Computed values

a-InGaZnO4 at a low density of 4.75 g/cm³, O atom (bonded to 1 In, 1 Ga and 1 Zn; to 2 In and 1 Ga without the defect; 2.87 Å from the defect) at an O vacancy holding one H (charge -1; as H on metal; the missing O was bonded to 2 In and 1 Zn; nearest metals Zn at 1.8 Å, In at 2.3 Å, In at 2.3 Å, Ga at 3.2 Å and Ga at 3.7 Å)
functional: r²SCAN
remark: such values missed their lab check; a learned potential made the glass; metals trap two of the electrons, and in HSE06 such forms are almost never as stable as charge +1; the sign means little, as η is near 1
¹⁷O NMR quadrupolar coupling parameter C_Q: 5.02 MHz
EFG asymmetry parameter η: 0.92